We ran r2SCAN on Yb2FeAl3 in R-3m and found that its reflectance (450 nm) is 54 %, its reflectance (550 nm) is 57 %, its reflectance (633 nm) is 58 % and its reflectance (650 nm) is 58 %. When LaY2MgN in P4/mmm is calculated with r2SCAN, the reflectance (450 nm) is 45 %, the reflectance (550 nm) is 58 %, the reflectance (633 nm) is 48 % and the reflectance (650 nm) is 48 %.